First-principles data

* amorphous SiO₂ with 4.1 OH groups/nm², surface O atom (bonded to Si, and to W of the adsorbate; accepting an H bond from O; 0.6 Å below the adsorbate-free surface's top heavy atom) beside the adsorbed product of the step O-H* + O-W(NtBu)2(NMe2)* → (O)2W(NtBu)2* + HNMe2 (earlier: W(NtBu)2(NMe2)2 binds at O-H and loses NMe2 as HNMe2), adsorbed at an areal density of 0.69/nm²: r2SCAN ΔSCF on r2SCAN+rVV10 geometries (remark: its lab check passed, but had no case like this; one small patch, and a learned potential made the glass; the surface is metastable, as it has a lower form; the product may have lower forms) core-level O 1s binding energy (from the vacuum level of the adsorbate-free surface, calibrated to one measured line) 537.50 eV, core-level O 1s binding-energy shift (relative to the substrate's own line) -0.71 eV, initial-state part of the O 1s shift (relative to the substrate's own line) 0.07 eV, final-state (screening) part of the O 1s shift (relative to the substrate's own line) -0.78 eV
* amorphous Al₂O₃ with 7.2 OH groups/nm², surface O atom (bonded to H and Al, and to Al of the adsorbate; 0.1 Å below the adsorbate-free surface's top heavy atom) beside intact adsorbed AlMe2Cl, adsorbed at an areal density of 0.90/nm²: HSE06 ΔSCF on r2SCAN+rVV10 geometries (remark: its lab check passed, but had no case like this; one small patch, and a learned potential made the glass; the surface is metastable, as it has a lower form; a bond of the surface opens) core-level O 1s binding energy (from the vacuum level of the adsorbate-free surface, calibrated to one measured line) 538.08 eV, core-level O 1s binding-energy shift (relative to the substrate's own line) 2.08 eV
* monoclinic HfO₂(1̄11) hydroxylated to 2.3 bridged and 2.3 terminal OH groups/nm², surface O atom (bonded to 2 H and Hf; donating an H bond to O; 0.4 Å above the adsorbate-free surface's top heavy atom) beside reacted HCOOH (split into CHO2 (on Hf) and H (on O)), adsorbed at an areal density of 0.76/nm²: HSE06 ΔSCF on r2SCAN+rVV10 geometries (remark: its lab check passed, but had no case like this; other products may be lower) core-level O 1s binding energy (from the vacuum level of the adsorbate-free surface, calibrated to one measured line) 538.48 eV, core-level O 1s binding-energy shift (relative to the substrate's own line) 3.28 eV